Calculated properties

formula	method	work of separation [J/m2]	minimum interfacial distance [Å]	interfacial dipole energy [eV]
I4/mmm Ba2ZrO4(001) on F-43m NbRuSb(110)	r²SCAN+rVV10	1.38	1.87	-3.82